Simulation summary

We ran HSE06 ΔSCF on r²SCAN geometries on the metal atom (of those within 4 Å) whose 1s level changes most at an O vacancy (charge +2) in non-crystalline Ga2O3 (remark: not checked against measurements; a learned potential made the glass; without the cell's charged background, about 0.2 eV higher per unit of positive charge; some sites aren't minima in HSE06; some sites include a lasting rearrangement of the glass) and found that its Ga 2p core-level shift (CLS) averaged over 16 Ga sites and referenced to the mean Ga binding energy in the defect-free film is 0.47 eV, its lowest Ga 2p binding energy shift among 16 Ga sites with respect to the Ga average in the defect-free film is -0.87 eV, its shift in Ga 2p core-electron binding energy (ΔCEBE) from the Ga average of the film without defects, maximum of 16 gallium sites is 1.25 eV, its Ga 2p ⟨ΔE_b⟩ over the 12 sites with bonds to 4 O (zero at the mean Ga binding energy of the film without defects) is 0.62 eV and its Ga 2p ⟨ΔE_b⟩ over the 3 sites with bonds to 5 O (zero at the mean Ga binding energy of the film without defects) is 0.35 eV. When CH3CH2I* → CH2CH2I* + H* on Ir(111) is calculated with r²SCAN+rVV10//rev-vdW-DF2 (remark: not checked against measurements), the reaction energy for separately adsorbed reactants and products is -0.26 eV. When the reaction OH* + aniline → NHPh* + H2O (surface group's replacement) on hydroxylated bixbyite In2O3(111) with 3.4 bridging OH/nm² (in-plane supercell area 1.78 nm²) is calculated with r²SCAN+rVV10 (remark: not checked against measurements), the adsorption energy before reaction, E(adsorbed) − E(separated) is -1.66 eV and the energy of the separated products relative to the separated reactants, at the best site found is -0.31 eV. When the gas-phase dissociation YCl3(PH3)⁺ → YCl3⁺ + PH3 is calculated with ωB97M-V//ωB97X-D3(BJ) (remark: not checked against measurements), the dissociation energy D_0 is 1.65 eV. We ran r²SCAN+rVV10 on Hf(OEt)4 adsorbed on α-cristobalite SiO2(101) with 2.4 OSiMe3 and 2.4 OH per nm² (0.61 intact molecules per nm²) (remark: not checked against measurements; one of several forms of this termination; counts from the monomer, though the vapour can be largely dimers) and found that its adsorption energy E_ads (negative = exothermic) is -1.07 eV. When intact adsorbed SiMe2(NMe2)2 on Si-terminated bare CoSi2(111) surface (outermost trilayer Si-Co-Si) (0.91 nm⁻² coverage) is calculated with r²SCAN on r²SCAN+rVV10 geometries, the work function after adsorption is 3.02 eV. We ran HSE06 on r²SCAN geometries on an H atom (of a hydroxyl; nearest O at 0.974 and 2.02 Å; its O has Ga at 2.02 Å (which has 5 O), Zn at 2.07 Å (5 O), In at 2.23 Å (5 O)) at interstitial H (charge +1; as a hydroxyl; nearest metals Zn at 2.6 Å, Ga at 2.7 Å, In at 2.7 Å, Zn at 2.7 Å and Zn at 2.8 Å) in amorphous InGaZnO4 generated with a cooling rate of 270 K/ps (remark: such values missed their lab check, which had only other elements; a learned potential made the glass) and found that its ²H QCC (C_Q) is 0.273 MHz and its asymmetry parameter η of the electric field gradient tensor is 0.00. We ran LDA on r²SCAN+rVV10 geometries on (0001)-oriented wurtzite GaN between short-circuited nitrogen-terminated TiN(111) electrodes (8-cation-layer monodomain film, abrupt interfaces, NaCl-type TiN strained to match) (remark: not checked against measurements; the electrode is strained by up to 6.6%; an electrode reconstructed; sensitive to the k-mesh) and found that its electric field in the film perpendicular to the interfaces (positive in the polarisation direction) is -0.6 MV/cm.